With TPSS, we obtain for HfSnS4 (space group P-4m2) (remark: doubtful: it includes the strain energy of another functional's geometry) an E_form of -1.00 eV/atom.
Calculations on Rb2CuCl3 (space group No. 139) with DFT (PBEsol) yield a cell volume per atom of 29.2 Å^3/atom.